crystal; space group; system; method; remark; result; observed
rhombohedral InS; #160; -; DFT-r2SCAN; -; "density ρ 4.44 g/cm^3; energy relative to the most stable decomposition products -41 meV/atom; atomization energy per atom 3.38 eV/atom"; InS (Pnnm): density = 5.18 g/cm³
orthorhombic In7Sb3Te6; #22; -; DFT-HSE06; with a line 94% as strong at 182 cm⁻¹; ν of the strongest IR band at the HSE06 level 145 cm⁻¹; -
trigonal K3V4O10(BO3); #143; -; HSEsol; -; "computed smallest direct band-gap energy E_g,dir 3.74 eV; density ρ 2.92 g/cm^3; energy relative to the most stable decomposition products 35 meV/atom"; -
orthorhombic KNaNbOF5; #33; (310) face; DFT-r2SCAN; perhaps lowered by a distortion; surface energy 0.33 J m⁻²; -